Computed values

- WRuO4 (space group P-421m), neutral O vacancy (next to 1 Ru and 2 W), 24-atom cell: DFT-PBEsol average outward displacement of the defect's nearest neighbors -0.104 Å, largest displacement of a host atom 0.265 Å
- HgCsF3 (space group P4/mmm), neutral Hg monovacancy, -1.2% biaxial (001) strain, 30-atom supercell, elemental reference states: DFT-PBE (remark: doubtful: it includes the strain energy of another functional's geometry) E_form 2.85 eV
- HfZrSe4, sheet: DFT (r2SCAN) lattice parameter along the a axis 6.560 Å, b-axis lattice constant 7.581 Å, thickness between the outermost atoms 3.117 Å
- B2PN, 2D slab: GFN1-xTB (tight binding) (remark: doubtful: the cell and its end members may not have kept one structure) mixing enthalpy ΔH_mix with respect to BN and BP in the same 2D structure 374.7 meV/atom
- Al2PAs (space group Pmn2_1), (100) slab, d_slab = 5.9 Å: rSCAN calculated direct gap E_g,dir 0.634 eV
- ReMo2TaS8 (space group Pmm2): r2SCAN+rVV10 lattice parameter along the a axis 3.187 Å, b-axis lattice constant 12.44 Å, unit cell dimension c 5.521 Å
- cubic InP (space group F-43m), Cd-on-In substitution, 1/16 substitution: SCAN (remark: doubtful: it includes the strain energy of another functional's geometry) energy of substitution 1.11 eV
- GeCrTe3 (space group R-3), 2D slab, 2-layer: DFT (LDA) electron affinity χ 4.88 eV